- gaseous CdS⁺, doublet, cation of: cadmium monosulfide: ωB97X-D3(BJ) Cd Hirshfeld charge 0.95 e, S Hirshfeld charge 0.05 e, spin population (Hirshfeld) of the cadmium atom 0.01, spin population (Hirshfeld) of the sulfur atom 0.99
- gaseous CdBr⁺, singlet, cation of: cadmium monobromide: ωB97X-D3(BJ) Cd Hirshfeld charge 1.02 e, Br Hirshfeld charge -0.02 e